alpha-quartz silicon dioxide, O-site vacancy (VO), charge -1, spin 1/2, about C1 symmetry, nucleus: O with 2 Si at 1.60 to 1.70 Å, 3.8 Å from the atom with the most spin
functional: DD-PBE0 on HSE06 geometries
remark: a lower, rearranged state exists
isotropic ¹⁷O hyperfine constant A_iso: -65.1 MHz
b(¹⁷O) in A∥ = a + 2b: -12.3 MHz
¹⁷O quadrupolar coupling constant C_Q: -4.34 MHz
Voronoi atomic spin population ρ: 0.079 electrons

monoclinic hafnium dioxide, Al-vacancy pair (AlHf–VO), charge 0, spin 1/2, on the O site with 3 Hf at a mean 2.08 Å, about C1 symmetry, nucleus: O with 1 Al at 1.84 Å and 2 Hf at 2.04 to 2.14 Å, 4.02 Å from the atom with the most spin
functional: DD-PBE0 on HSE06 geometries
isotropic ¹⁷O hyperfine constant A_iso: -11.4 MHz
b(¹⁷O) in A∥ = a + 2b: -1.46 MHz
¹⁷O quadrupolar coupling constant C_Q: -1.45 MHz
Voronoi atomic spin population ρ: 0.026 electrons

α-aluminium oxide, Cu interstitial (Cu_i), charge +3, spin 1, about S6 symmetry, nucleus: O with 4 Al at 1.84 to 2.01 Å, 4.6 Å from the atom with the most spin, mean of 6 alike
functional: HSE06
isotropic ¹⁷O hyperfine constant A_iso: -0.67 MHz
b(¹⁷O) in A∥ = a + 2b: -0.65 MHz
¹⁷O quadrupolar coupling constant C_Q: 2.39 MHz
η: 0.54
Voronoi atomic spin population ρ: 0.006 electrons
net p-electron spin within the atom's projector augmented-wave sphere: 0.005 electrons